SiCN2 (Pmn2_1) by rev-vdW-DF2 → volume per atom 9.0 A^3/atom
CrSeBr (C2/m), spins parallel by rVV10 → volume per atom 23.7 A^3/atom
CH3Cl (Cmc2_1), at 3 GPa by HSE06+D3 → longest C bond length in the first coordination shell 1.085 angstrom, ΔV/V_0 -19.28 %
LaBiIn2O6 (Pmn21), +1% biaxial strain in the (010) plane by DD-PBE0 → calculated VBM–CBM gap 4.16 eV
BaPbUCoO6 (P4/nmm) by PBEsol+SOC (remark: doubtful) → average DOS within approximately ±0.4 eV of the Fermi level 0.596 states/eV per atom
Ti4FeZn (P4/mmm) by DFT-PBEsol → volume per atom 14.7 A^3/atom
Mn6CN2 (P-31m) by DFT (LDA) → near-E_F spin polarization 16.45 %
BaCaSeTe (P21/m), Pm order with 50% unlike pairs by DFT (r2SCAN) → volume per atom 34.5 A^3/atom